0.50 ML O/W(110) in the (2×1) phase (3-fold hollow sites), reaction Ru(EtCp)2 → C14H17Ru* + H* (by C-H scission, on the surface's metal atoms; Ru(EtCp)2 = bis(ethylcyclopentadienyl)ruthenium) at a full inhibitor layer of butanethiol (bound by BuSH → C4H9S* + ½ H2; 5.3 per nm²), 1.70 nm² cell by optB88-vdW//r²SCAN+rVV10 (remark: not checked against measurements; from a constrained structure, not a true saddle) -> apparent barrier (transition state vs. separated reactants) 5.73 eV, E_TS − E_IS, with the adsorbed state as initial state (IS) 6.55 eV, inhibitor-induced shift in transition-state energy (inhibited minus uninhibited surface, each at its best site) 6.13 eV
clean TiN(100) surface, reaction [C4H9S]* + ZnEt2 → Et* + [C4H9S]ZnEt (ZnEt2 = diethylzinc) at a full inhibitor layer of butanethiol (bound by BuSH → C4H9S* + ½ H2; 5.6 per nm²), less one molecule per cell,, 1.78 nm² cell by r²SCAN+rVV10 (remark: not checked against measurements; the reference layer relaxed to a lower form) -> apparent barrier (transition state vs. separated reactants) 0.28 eV, E_TS − E_IS, with the adsorbed state as initial state (IS) 0.79 eV, ΔE_rxn (separated reactants → adsorbed products) 0.12 eV, energy of the separated products relative to the separated reactants 1.03 eV
amorphous SiO2 with 4.1 OH per nm², reaction O-H* + Ru(tmm)(CO)3 → O-Ru(CO)3(tmm·H)* (Ru(tmm)(CO)3 = tricarbonyl(trimethylenemethane)ruthenium) at a full inhibitor layer of (dimethylamino)dimethyl(octyl)silane (bound by SiMe2(nOct)(NMe2) + H* → SiC10H23* + C2H7N; 2.8 per nm²), less one molecule per cell,, 1.45 nm² cell by rev-vdW-DF2//r²SCAN+rVV10 (remark: not checked against measurements; one patch of a glass that a learned potential made; the reference layer relaxed to a lower form; the slab has a lower form) -> apparent barrier (transition state vs. separated reactants) 1.04 eV, E_TS − E_IS, with the adsorbed state as initial state (IS) 1.66 eV, inhibitor-induced shift in transition-state energy (inhibited minus uninhibited surface, each at its best site) 0.80 eV, ΔE_rxn (separated reactants → adsorbed products) -0.27 eV
Ru(0001) (clean surface), reaction [C4H11O3Si]* + HfCl4 → Cl* + [C4H11O3Si]HfCl3* at a full inhibitor layer of butyltrihydroxysilane (bound by Si(nBu)(OH)3 → SiC4H11O3* + ½ H2; 5.1 per nm²), less one molecule per cell,, 1.57 nm² cell by rev-vdW-DF2//r²SCAN+rVV10 (remark: not checked against measurements; a higher saddle may lie on the way; the reference layer relaxed to a lower form; the top may be a constrained point on the way into the layer) -> apparent barrier (transition state vs. separated reactants) 0.43 eV
wurtzite-type CoO(0001) surface with a bridging OH coverage of 5.7 nm⁻² (model of the native oxide of Co), reaction O-H* + Hf(NO3)4 → O-Hf(NO3)3* + HNO3, 1.40 nm² cell by HSE06-D3(BJ)//r²SCAN+rVV10 (remark: r2SCAN+rVV10 missed its lab check on barriers; a lower path may exist) -> apparent barrier (transition state vs. separated reactants) -1.33 eV
disordered RuO2 layer on Ru(0001), with 3.8 OH per nm² (a model of ruthenium's native oxide), reaction O-H* + Ru(chd)(CO)3 → O-Ru(CO)3(chd·H)* (Ru(chd)(CO)3 = tricarbonyl(1,3-cyclohexadiene)ruthenium), 1.57 nm² cell by rev-vdW-DF2//r²SCAN+rVV10 (remark: r2SCAN+rVV10 missed its lab check on barriers; its electronic state is in doubt; one patch of a glass that a learned potential made; other bonds change too) -> apparent barrier (transition state vs. separated reactants) 0.42 eV, highest energy barrier from a minimum lying on the path itself 1.54 eV
hydroxylated wurtzite ZnO(0001) (5.6 bridging OH/nm²), reaction [C4H9S]* + HfCl4 → Cl* + [C4H9S]HfCl3* at a full inhibitor layer of butanethiol (bound by BuSH + OH* → C4H9S* + H2O; 5.5 per nm²), 1.44 nm² cell by r²SCAN+rVV10 (remark: not checked against measurements; the polar slab has an unscreened field; the top may be a constrained point on the way into the layer; the top of the way in, as none of the reaction's own was located) -> apparent barrier (transition state vs. separated reactants) 1.77 eV
Mo(110) (clean surface), reaction MoF6 → MoF4* + F* + F* at a full inhibitor layer of (dimethylamino)trimethylsilane (bound by SiMe3(NMe2) → SiC5H14N* + ½ H2; 2.0 per nm²), 1.54 nm² cell by optB88-vdW//r²SCAN+rVV10 (remark: not checked against measurements; other bonds change too; the inhibitors move aside, over an unknown barrier) -> apparent barrier (transition state vs. separated reactants) -3.11 eV, ΔE_rxn (separated reactants → adsorbed products) -3.80 eV